Calculated properties

We ran r2SCAN+rVV10 on CsTaSe3 [P63mc] and found that its volume is 30.1 Å³/atom.
When FGa$_3$MnNb$_{12}$O$_{35}$ [P1] is calculated with r²SCAN, the shear modulus is 57 GPa and the Young's modulus is 143 GPa.